Calculated properties

MS-PBEl run on Hf2TiTe3H6 (space group No. 8) finished: ΔH_mix relative to HfTeH2 (R3m) and TiTeH2 (R3m) = 6.554 meV per atom